Simulation summary

formula & space group & case & lab value & functional & remark & result \\
\hline
ScCo$_3$C (scandium cobalt carbide) & Pm$\bar{3}$m & - & - & GGA-PBE & - & formation energy per atom -0.3 eV atom⁻¹ \\
CuPt-ordered GaAs$_{0.5}$Sb$_{0.5}$ & R3m & - & - & MACE-MPA-0 (machine-learned potential) & - & volume per atom 27 Å3/atom \\
ordered Mg$_{0.2}$Zn$_{0.8}$O & R3m & - & - & MACE-MPA-0 (machine-learned potential) & - & elastic stiffness c44 37.07 GPa \\
InGaAlAs$_3$ (indium gallium aluminum arsenide) & P3m1 & - & - & r2SCAN meta-GGA & - & elastic stiffness c33 137.9 GPa; elastic stiffness c44 33.72 GPa; Voigt-Reuss-Hill Poisson ratio ν$_{VRH}$ 0.263; Vickers hardness (empirical model) 5.816 GPa; polycrystalline longitudinal sound velocity 4.948 km s⁻¹; S-wave velocity of the polycrystalline material 2.805 km s⁻¹ \\
In2GaAlO6 & R3 & - & - & GGA-PBEsol & - & static dielectric constant ε$_0$ 14 \\
calcium zirconate & P4mm & - & - & DFT-LDA & - & conduction-band effective mass 0.63 mₑ \\
Li$_2$MnN$_2$ (lithium manganese nitride) & P$\bar{3}$m1 & -1.5% uniaxial strain along [1-100] & - & r2SCAN meta-GGA & - & net magnetization 0.6 Bohr magnetons per atom \\
TaWO5 & Amm2 & - & - & GGA-PBEsol & - & electronic DOS in a window of about ±0.2 eV centered on the Fermi energy 0.446 states/eV per atom \\
mercurous fluoride & P6$_3$mc & - & - & DFT-LDA & doubtful: it includes the strain energy of another functional's geometry & relative energy vs. the I4/mmm polymorph 299.1 meV/atom \\
Hg$_3$Cd$_2$ZnS$_3$Te$_3$ & Cm & +0.5% biaxial strain in the (001) plane & - & Stillinger-Weber (force field) & - & volume per atom 28 Å3/atom \\
ordered AlTe$_{0.5}$Se$_{0.25}$S$_{0.25}$ & P3m1 & at 0.5 GPa & - & GW (G₀W₀@PBE) & - & computed smallest valence-to-conduction band gap at the same k-point 2.052 eV \\
Pt$_4$Ni$_2$Ge$_3$ (platinum nickel germanide) & Amm2 & - & - & GGA-PBE & doubtful & electronic DOS in a window of about ±0.2 eV centered on the Fermi energy 0.274 states/eV per atom \\
PbCsBr$_2$Cl & P4/mmm & +1.6% biaxial strain in the (100) plane, other dimensions held & - & r2SCAN meta-GGA & - & conduction-band effective mass 0.25 mₑ \\
Bi$_2$Se$_2$Te & - & 2D slab & - & RPBE & - & computed E$_g$ 1.1 eV \\
ordered Sc$_{0.5}$Al$_{0.5}$N & R$\bar{3}$m & - & - & r2SCAN meta-GGA & - & volume per atom 10 Å3/atom \\
Sr$_6$Y$_2$V$_4$O$_{15}$ (strontium yttrium vanadium oxide) & C2 & - & - & PBE+U & - & volume per atom 15 Å3/atom \\
In$_3$AlNSb$_3$ & R3m & +2.4% biaxial strain in the (0001) plane & - & GGA-PBEsol & - & lattice strain perpendicular to the (0001) planes -1.841 % \\
AlScO$_3$ (aluminum scandium oxide) & P3m1 & - & - & PBE+D3(BJ) & - & conduction-band effective mass 0.45 mₑ \\
GaB$_3$N$_3$As & Cm & at 3 GPa & - & DFT-LDA & - & computed smallest valence-to-conduction band gap at the same k-point 0.243 eV \\
Ge2SbAlS5 & P3m1 & - & - & DFT-LDA & - & computed E$_g$ 0.3 eV \\
YScGaN3 & P3m1 & - & - & GLLB-SC & - & conduction-band effective mass 0.44 mₑ \\
Ge$_3$TiO$_8$ & Immm & - & - & MACE-MPA-0 (machine-learned potential) & - & volume per atom 10 Å3/atom \\
3C-silver & - & - & a = 4.09 Å (fcc, in calcined multiphase oxide composite powder, XRD Rietveld refinement), density = 10.49 g/cm³ (at STP) & GGA-PBEsol & - & unit cell dimension a 4.053 Å; volumetric mass density 10.76 g/cm3; average nearest-neighbor distance 2.866 Å \\
Hf$_2$ZrSnO$_8$ (hafnium zirconium tin oxide) & Amm2 & - & - & GGA-PBE & - & volumetric mass density 8.348 g/cm3; average nearest-neighbor distance 2.053 Å; unit cell dimension a 3.581 Å; cell length b 7.249 Å; cell parameter along the c axis 10.65 Å; average distance from the Sn site to its 8 nearest neighbors 2.269 Å \\